First-principles data

r²SCAN gives the (0001) surface of rhombohedral La3YO6 (lanthanum yttrium oxide) (No. 148) a surface energy σ of 1.04 J m⁻². r2SCAN+rVV10 predicts that the (111) surface of γ-MgH2 (Pbcn) has a surface energy σ of 0.71 J m⁻².